Computed values

MgCdGe2P4 in I-4 was studied in HSE06, where its volume equals 22 Å³/atom.
Cu2ZnGeTe3S in P1 was studied in r²SCAN, where its energy of formation equals -0.3 eV/atom.
FeB-type YNi was studied in r²SCAN, where its bulk modulus equals 82 GPa.
Within r2SCAN+rVV10, ThSc2Co in Cmcm is found to have a density of 7.13 g/cm³, an energy above competing phases of 40 meV/atom, a cohesive energy of 5.05 eV/atom and a states at Fermi level of 1.00 per eV per atom.
Within r²SCAN, Mn3Fe8Si5 in Pm-3m is found to have a volume of 11 Å³/atom.
Within r²SCAN, Mn5Ga3(111) surface in P4/mmm is found to have a work function of 4.2 eV.
Within r²SCAN, Sc3TaO7 in C2221 is found to have a net moment of 0.0 μB/atom.
Within r²SCAN, Nb2CAs MAX phase(10-10) surface is found to have an adsorption energy of H by r2SCAN of 0.038 eV.
Within r2SCAN0, Ca23Hf4SnO32 in Amm2 is found to have a volume of 14 Å³/atom.
Within r2SCAN, against HSE06's band edges, an interstitial Co atom in MgZn2S3 in Cmc21 is found to have a defect's donor level, below the conduction-band bottom of 0.96 eV, a defect's acceptor level, above the valence-band top of 3.73 eV and a defect's deepest level, from the nearer band edge of 0.96 eV.
Within r²SCAN, MnIr2 in Cmcm is found to have a mean surface energy of the equilibrium shape of 2.44 J/m², a flatness of the equilibrium shape of 1.04, an elongation of the equilibrium shape of 1.02, a sphericity of the equilibrium shape of 0.93 and a formation energy of a 5 nm particle of -0.041 eV per atom.
Within r2SCAN, Reuss's bound at 300 K, BaMg2O3 in Immm is found to have a Reuss bulk modulus at 300 K by r2SCAN of 110.0 GPa.